Cu₂Al₂Te₃S [C2], neutral Cu vacancy / r2SCAN+rVV10 / change in total supercell magnetisation on introducing a vacancy 0.00 μB
SrCd₂ [Imma], neutral Sr vacancy / DFT (r2SCAN) / change in total supercell magnetisation on introducing a vacancy 0.00 μB
AgCd₂ScSe₂S₂ [Cm], neutral Se vacancy / r2SCAN+rVV10 / change in total supercell magnetisation on introducing a vacancy 0.00 μB
SrYPd₂ [P4/mmm], neutral Sr vacancy / r2SCAN+rVV10 / change in total supercell magnetisation on introducing a vacancy 0.00 μB
CaLaCr2O6 [Pmn21], neutral La vacancy / DFT (r2SCAN) / change in total supercell magnetisation on introducing a vacancy 0.22 μB
NaScGe₂O₆ pyroxene, neutral O vacancy / DFT (r2SCAN) / change in total supercell magnetisation on introducing a vacancy 0.00 μB
LiGd₄Pd₂Sb [I4/mcm], neutral Pd vacancy / DFT (r2SCAN) / change in total supercell magnetisation on introducing a vacancy 0.00 μB
MgSn2O5 [Cmcm], neutral O vacancy / DFT (r2SCAN) / change in total supercell magnetisation on introducing a vacancy 0.00 μB